Calculated properties

Task: estimate the HSE result for Ge3Sc2Se2Te4 (R3m).
Answer: calculated band gap 0.00 eV

Task: estimate the HSE result for ZnMgSi2Sb4 (I-4).
Answer: calculated band gap 1.12 eV

Task: estimate the r²SCAN result for CaCl2-type RuO2 (Pnnm).
Answer: calculated band gap 0.00 eV
Measurements on RuO2 (phase not stated) find a band gap of 0 eV (metallic, no gap).

Q: What does HSE give for WMoIrCo (Pmmm)?
A: The calculated band gap is 0.00 eV.